Q: What does optB86b-vdW on r2SCAN geometries give for Ti diffusion by exchange with a vacancy in orthorhombic ZrSi₂ (No. 63) (substitutional on the Zr site, bound to V_Zr, lattice parameters c < a < b, chemical-potential bounds set by elemental phases or spontaneous vacancies, no competing compounds) (remark: the same calculation in r2SCAN missed its lab check; diffusion in real samples may be far faster)?
A: The Zr-rich activation energy for diffusion via equilibrium vacancies is 8.28 eV and the Si-rich activation energy for diffusion via equilibrium vacancies is 6.27 eV.

Q: What does RPBE on r2SCAN geometries give for Os migration by the vacancy mechanism in RuTi (Pm-3m) (on Ti's site, paired with a vacancy of Ti, rich limits set by the pure elements or spontaneous vacancies, ignoring other compounds) (remark: the same calculation in r2SCAN missed its lab check; may not be converged with the cell's size; an upper bound; diffusion in real samples may be far faster)?
A: The Ru-rich activation energy for diffusion via equilibrium vacancies is 4.40 eV and the Ti-rich activation energy for diffusion via equilibrium vacancies is 5.89 eV.

Task: estimate the DFT-r2SCAN result for Al migration by the vacancy mechanism in RhAl (Pm-3m) (self-diffusion, rich limits set by the pure elements or spontaneous vacancies, ignoring other compounds) (remark: this method missed its lab check; diffusion in real samples may be far faster).
Answer: Rh-rich activation energy for diffusion via equilibrium vacancies 2.19 eV and Al-rich activation energy for diffusion via equilibrium vacancies 3.97 eV

Q: What does PBEsol on r2SCAN geometries give for W diffusion by exchange with a vacancy in cubic AlSc (No. 221) (substitutional on the Al site, paired with an Al vacancy, chemical potentials limited by the elemental phases or spontaneous vacancy formation, competing compounds neglected) (remark: the same calculation in r2SCAN missed its lab check; the whole cell distorts, so it may depend on the cell's size; an upper bound; diffusion in real samples may be far faster)?
A: The Sc-rich activation energy for diffusion via equilibrium vacancies is 3.56 eV and the Al-rich activation energy for diffusion via equilibrium vacancies is 4.50 eV.

Task: estimate the optB86b-vdW on r2SCAN geometries result for Zn diffusion by exchange with a vacancy in hexagonal Os (No. 194) (substitutional on the Os site, paired with V_Os) (remark: the same calculation in r2SCAN missed its lab check on differences between solutes).
Answer: Q with thermal equilibrium vacancies 5.80 eV and Q at fixed vacancy concentration 2.50 eV

Task: estimate the RPBE on r2SCAN geometries result for In diffusion by exchange with a vacancy in hexagonal Pd₂Si (No. 189) (substitutional on the Pd site, paired with a Pd vacancy, chemical potentials limited by the elemental phases or spontaneous vacancy formation, competing compounds neglected) (remark: the same calculation in r2SCAN missed its lab check; diffusion in real samples may be far faster).
Answer: Pd-rich activation energy for diffusion via equilibrium vacancies 2.33 eV and Si-rich activation energy for diffusion via equilibrium vacancies 1.33 eV

Task: estimate the optB86b-vdW on r2SCAN geometries result for Re diffusion by exchange with a vacancy in hexagonal AlTi₂N (No. 194) (substitutional on the Al site, paired with V_Al) (remark: the same calculation in r2SCAN missed its lab check; diffusion in real samples may be far faster).
Answer: activation energy of diffusion with equilibrium vacancies, referenced to bulk Al 4.14 eV

Q: What does DFT-r2SCAN give for Cd diffusion by exchange with a vacancy in hexagonal Ti₅Si₃ (No. 193) (substitutional on the Ti site, paired with a Ti vacancy, chemical potentials limited by the elemental phases or spontaneous vacancy formation, competing compounds neglected) (remark: this method missed its lab check; an upper bound; diffusion in real samples may be far faster)?
A: The Ti-rich activation energy for diffusion via equilibrium vacancies is 5.41 eV and the Si-rich activation energy for diffusion via equilibrium vacancies is 4.11 eV.

Task: estimate the PBEsol on r2SCAN geometries result for Ag diffusion by exchange with a vacancy in cubic Al₂Pt (No. 225) (substitutional on the Al site, paired with an Al vacancy, chemical potentials limited by the elemental phases or spontaneous vacancy formation, competing compounds neglected) (remark: the same calculation in r2SCAN missed its lab check; diffusion in real samples may be far faster).
Answer: Pt-rich activation energy for diffusion via equilibrium vacancies 2.09 eV and Al-rich activation energy for diffusion via equilibrium vacancies 3.39 eV

Q: What does DFT-r2SCAN give for In migration by the vacancy mechanism in TaC (Fm-3m) (on C's site, paired with a vacancy of C, rich limits set by the pure elements or spontaneous vacancies, ignoring other compounds) (remark: this method missed its lab check; diffusion in real samples may be far faster)?
A: The Ta-rich activation energy for diffusion via equilibrium vacancies is 2.89 eV and the C-rich activation energy for diffusion via equilibrium vacancies is 3.52 eV.

Q: What does DFT-r2SCAN give for Li diffusion by exchange with a vacancy in cubic RuSi (No. 221) (substitutional on the Ru site, paired with a Ru vacancy, chemical potentials limited by the elemental phases or spontaneous vacancy formation, competing compounds neglected) (remark: this method missed its lab check; an upper bound; sensitive to the numerical settings; diffusion in real samples may be far faster)?
A: The Ru-rich activation energy for diffusion via equilibrium vacancies is 4.82 eV and the Si-rich activation energy for diffusion via equilibrium vacancies is 4.55 eV.

Q: What does RPBE on r2SCAN geometries give for Ge diffusion by exchange with a vacancy in hexagonal NbN (No. 187) (substitutional on the Nb site, paired with a Nb vacancy, chemical potentials limited by the elemental phases or spontaneous vacancy formation, competing compounds neglected) (remark: the same calculation in r2SCAN missed its lab check; diffusion in real samples may be far faster)?
A: The Nb-rich activation energy for diffusion via equilibrium vacancies is 5.08 eV and the N-rich activation energy for diffusion via equilibrium vacancies is 3.17 eV.

Q: What does optB86b-vdW on r2SCAN geometries give for Ge diffusion by exchange with a vacancy in hexagonal Ti₃SiC₂ (No. 194) (substitutional on the Si site, paired with V_Si) (remark: the same calculation in r2SCAN missed its lab check; diffusion in real samples may be far faster)?
A: The activation energy of diffusion with equilibrium vacancies, referenced to bulk Si is 3.03 eV.

Task: estimate the optB86b-vdW on r2SCAN geometries result for Pd migration by the vacancy mechanism in ZrB2 (P6/mmm) (on Zr's site, paired with a vacancy of Zr, rich limits set by the pure elements or spontaneous vacancies, ignoring other compounds) (remark: the same calculation in r2SCAN missed its lab check; may not be converged with the cell's size; diffusion in real samples may be far faster).
Answer: Zr-rich activation energy for diffusion via equilibrium vacancies 9.58 eV and B-rich activation energy for diffusion via equilibrium vacancies 6.42 eV

Q: What does PBEsol on r2SCAN geometries give for Rh diffusion by exchange with a vacancy in hexagonal HfB₂ (No. 191) (substitutional on the Hf site, paired with a Hf vacancy, chemical potentials limited by the elemental phases or spontaneous vacancy formation, competing compounds neglected) (remark: the same calculation in r2SCAN missed its lab check; may not be converged with the cell's size; diffusion in real samples may be far faster)?
A: The Hf-rich activation energy for diffusion via equilibrium vacancies is 9.79 eV and the B-rich activation energy for diffusion via equilibrium vacancies is 6.55 eV.

Task: estimate the PBEsol on r2SCAN geometries result for Fe migration by the vacancy mechanism in Hf (P63/mmc) (on Hf's site, paired with a vacancy of Hf) (remark: the same calculation in r2SCAN missed its lab check on differences between solutes).
Answer: Q with thermal equilibrium vacancies 3.00 eV and Q at fixed vacancy concentration 0.65 eV

Q: What does DFT-r2SCAN give for Pd diffusion by exchange with a vacancy in cubic ZrN (No. 225) (substitutional on the N site, paired with a N vacancy, chemical potentials limited by the elemental phases or spontaneous vacancy formation, competing compounds neglected) (remark: this method missed its lab check; diffusion in real samples may be far faster)?
A: The Zr-rich activation energy for diffusion via equilibrium vacancies is 3.35 eV and the N-rich activation energy for diffusion via equilibrium vacancies is 5.57 eV.

Task: estimate the optB86b-vdW on r2SCAN geometries result for Sb migration by the vacancy mechanism in RuAl (Pm-3m) (on Al's site, paired with a vacancy of Al, rich limits set by the pure elements or spontaneous vacancies, ignoring other compounds) (remark: the same calculation in r2SCAN missed its lab check; a structure wasn't relaxed in its final electronic state; the vacancy wasn't relaxed in its final electronic state; diffusion in real samples may be far faster).
Answer: Ru-rich activation energy for diffusion via equilibrium vacancies 5.35 eV and Al-rich activation energy for diffusion via equilibrium vacancies 6.61 eV

Task: estimate the PBEsol on r2SCAN geometries result for Ir diffusion by exchange with a vacancy in cubic CoSi₂ (No. 225) (substitutional on the Co site, paired with a Co vacancy, chemical potentials limited by the elemental phases or spontaneous vacancy formation, competing compounds neglected) (remark: the same calculation in r2SCAN missed its lab check; an upper bound; diffusion in real samples may be far faster).
Answer: Co-rich activation energy for diffusion via equilibrium vacancies 4.68 eV and Si-rich activation energy for diffusion via equilibrium vacancies 2.95 eV

Q: What does PBEsol on r2SCAN geometries give for Ta diffusion by exchange with a vacancy in cubic HfC (No. 225) (substitutional on the Hf site, paired with a Hf vacancy, chemical potentials limited by the elemental phases or spontaneous vacancy formation, competing compounds neglected) (remark: the same calculation in r2SCAN missed its lab check; diffusion in real samples may be far faster)?
A: The Hf-rich activation energy for diffusion via equilibrium vacancies is 14.47 eV and the C-rich activation energy for diffusion via equilibrium vacancies is 13.25 eV.

Task: estimate the RPBE on r2SCAN geometries result for Ag diffusion by exchange with a vacancy in orthorhombic TiSi (No. 62) (on the Si site, paired with a V_Si, axes b < c < a, rich limits from the pure elements or spontaneous vacancy formation, competing phases ignored) (remark: the same calculation in r2SCAN missed its lab check; an upper bound; diffusion in real samples may be far faster).
Answer: Ti-rich activation energy for diffusion via equilibrium vacancies 3.82 eV and Si-rich activation energy for diffusion via equilibrium vacancies 5.30 eV